Formula; Space group; Case; Method; Remark; Static dielectric constant
ordered Cd₀.₅Zn₀.₅S; P3m1, trigonal; ε_biax = +0.5% in the (0001) plane; DFT-PBEsol; doubtful; 9.6
ordered Mg₀.₇₅Zn₀.₂₅O; Cmmm, orthorhombic; ε_biax = +1.2% in the (001) plane; DFT-PBEsol; -; 13.6